DFT results

When a surface Al atom (bonded to 2 F and O, and to 2 F of the adsorbate; 0.9 Å below the adsorbate-free surface's top heavy atom) beside reacted NF3 (split into NO (with O from the slab, with no bond to the surface) and 3 × F (on Al)) on am-Al2O3 with a surface F concentration of 7.2 at./nm² (0.90 nm⁻² coverage) is calculated with HSE06 ΔSCF on r²SCAN+rVV10 geometries (remark: its lab check passed, but had no case like this; one small patch, and a learned potential made the glass; the surface is metastable, as it has a lower form; its calibration, in a metal, may not carry over; other products may be lower), the aluminum 2p3/2 ionisation energy referred to the adsorbate-free surface's vacuum level after calibration against a single measured line is 82.05 eV.